Computed values

Crystal; Space group; Method; Calculated density [g/cm³]; E_compound − E_competing phases [meV/atom]; Crystal binding energy relative to isolated atoms [eV atom⁻¹]
Sr2CaWO6; P21/c; DFT-r2SCAN; 5.93; -40; 6.13